Simulation summary

Crystal; Case; Theory; Remark; Result
Cl/Si(100)-(2×1) with Cl-Si-Si-Cl dimers; "etch step (*Si)2(*SiCl)SiCl + HCl(g) → (*Si)2SiCl2 + *SiHCl (HCl breaking the Si-Si dimer bond; doped with As; As in place of a subsurface Si, two bonds from the site), in-plane cell area of 1.18 nm²"; rev-vdW-DF2//r²SCAN+rVV10; "not checked against measurements; a state is metallic, and so sensitive to the k-mesh"; E_ads = E(surface + reactant) − E(surface) − E(reactant) -0.15 eV
α-cristobalite SiO2(101) with 4.9 single silanols per nm²; reaction O-H* + ZrCp(NMe2)3 → O-Zr(NMe2)3* + CpH (first ligand exchange), 1.63 nm² cell; rev-vdW-DF2//r²SCAN+rVV10; not checked against measurements; "E(pre-reaction complex) − E(surface) − E(gas-phase reactant) -0.98 eV; reaction energy from separated reactants to separated products at the most favorable site found -0.91 eV"